DFT results

At the rev-vdW-DF2 on r2SCAN+rVV10 geometries level, one Cl2 molecule in low-density SiO2 glass (bottleneck geometry for a single cell: centre to nearest atom of the empty glass 2.78 Å, ring composition 10 Si and 10 O, shortest guest–glass separation Cl···O 2.86 Å) (remark: not checked against measurements; the glass is a bond-switching model) shows an ETS − E_gas for permeation (TS: highest point of the easiest path through the glass, gas: free-gas reference state) of -0.01 eV and a diffusion barrier (highest point on the lowest-barrier path through the glass, relative to the lowest-energy site) of 0.47 eV. At the ωB97M-V/C-PCM//B3LYP-D4 level, the aqueous reaction H2O + SiH(OH)3 → Si(OH)4 + H2 (undissociated molecules at 1 mol/L in pure water, no explicit solvent) (remark: checked against only a few measurements) shows a free-energy change ΔG from reactants to products at 25 °C of -95.7 kJ mol⁻¹. At the PBEsol on r2SCAN+rVV10 geometries level, a slab model of the tetragonal HfO2 (100) surface (P42/nmc, free-standing, 8 cation layers) (top and bottom surfaces each with 1 O swapped for as many NH per 37 Å², Miller indices of the 3.6 × 3.6 × 5.2 Å cell) (remark: not checked against measurements; the film left that phase as it relaxed, and what it became depends on the search; sensitive to the arrangement of H) shows a magnitude of the vacuum-level offset between the two faces of 0.00 eV. According to r2SCAN + a wind-force scattering model, the vacancy-mediated jump of one Ru solute atom into an adjacent vacant Ta site in Ta (space group Im-3m) (jump distance 2.86 Å, fractional displacement (0.5, 0.5, 0.5)) (remark: this method missed its lab check; its sign is often wrong in transition metals) has a K (= Z*w·ρ, j ∥ jump direction, negative along the electron flow) of 91 μΩ cm. At the ωB97X-D3(BJ) level, gaseous InMe(OH2)⁺ (doublet, cation of: aqua(methyl)indium) shows an internuclear separation R(In–C) of 2.241 Å, an internuclear separation R(In–O) of 2.400 Å and a ∠C–In–O of 97 degrees. According to LAK on r2SCAN geometries, an O atom (neighbours Ga at 1.85 Å (which has 3 O), Ga at 1.89 Å (5 O), Zn at 1.94 Å (5 O); 3.2 Å from the defect) at an O vacancy holding one H (charge 0; as H on metal; the missing O was bonded to 1 In, 1 Ga and 2 Zn; nearest metals Ga at 1.8 Å, Zn at 2.1 Å, In at 2.4 Å, Zn at 2.5 Å and Ga at 3.5 Å) in a-InGaZnO4 (cooling rate 3 K/ps) (remark: a learned potential made the glass; it may ionize in a larger cell; this form is never the stable one in HSE06) has a s-like net spin within the atom's PAW radius of 0.006 electrons and a l = 1 projected spin population in the atom's PAW augmentation sphere of 0.060 electrons. According to LDA on r2SCAN+rVV10 geometries, a shorted parallel-plate capacitor made of (0001)-oriented WZ Al0.67Sc0.33N and (111)-oriented, tantalum-terminated TaN electrodes (film thickness 8 cation planes, less abundant cation ordered in zigzag chains, rock-salt-structured TaN strained in-plane to match the film, atomically sharp interfaces, single-domain state) (remark: the same calculation in HSE06 missed its lab check; the electrode is strained by up to 5.4%; a band edge is near the Fermi level in r2SCAN+rVV10, so carriers may spill into the film) has an electron Schottky barrier height with polarization pointing away from the interface of 0.59 eV, an electron barrier height for polarization directed toward the interface of -0.07 eV, a hole SBH at the interface on the tail side of the polarization vector of 1.96 eV and a depth of the valence-band maximum below the electrode Fermi level (P toward the interface) of 2.61 eV. According to B2GP-PLYP-D3(BJ)//ωB97X-D3(BJ), gaseous VBr4 (name: vanadium tetrabromide) (remark: not checked against measurements) has a vertical electron affinity (VEA) of 3.14 eV, an adiabatic electron affinity of 3.57 eV and a vertical electron detachment energy of the anion of 3.82 eV. At the harmonic transition-state theory on rev-vdW-DF2 level, the splitting of surface-bound CH3CHCH2 into surface-bound CH2CHCH2 and H on the Co/Si-terminated (100) face of CoSi already carrying 15.4 adsorbed silicon atoms per square nanometer (slab cell with a surface area of 1.17 nm²) (remark: this method missed its lab check on clean surfaces' barriers; the surface itself rearranges; the layer rearranges into a higher form than its reference, and a lower one may exist; the barrier may be too high, as the path starts above the reactants' lowest state) shows a log10 of the reverse rate constant in s⁻¹ at 300 °C, per site at unit coverages of -1.0. According to rev-vdW-DF2, decomposition of adsorbed MoO(C2H4)Cl3 to adsorbed MoOCl3 and adsorbed C2H4 on the Mo(110) surface (remark: this method missed its lab check; only an estimate, as no saddle converged) has an Ea from the adsorbed reactant of 1.19 eV. At the HISS level, an O vacancy with added 2 H near the interface of SiO2 on the polar faces of 4H-SiC (depth 0.9 Å from interface 1 into amorphous SiO2, 4H-SiC Si face (0001)) (remark: one site in one model; the passivant doesn't stay bonded at the defect; not checked against measurements) shows a binding energy of 2 H relative to free atoms (positive = bound), in charge state +2 before and after of 6.20 eV and a binding energy (positive if bound) relative to 2 free H atoms (Fermi level at the VBM of 4H-SiC) of 6.20 eV. According to RPBE//r2SCAN+rVV10, the reaction Ga* + BF3(g) → [1 B in Ga's place]* + GaF3(g) at a top Ga atom (originally bonded to 3 O) on adsorbate-free β-Ga2O3(010) (1.37 nm² slab cell) (remark: not checked against measurements; the surface is metastable, as it has a lower form) has an energy change of the conversion reaction of 0.16 eV.